DFT results

Compound, Space group, System, Theory, Computed Eg^dir [eV]
Cd2Hg3STe4, Cm, "(010) surface, 9.0 Å film", HSE, 1.697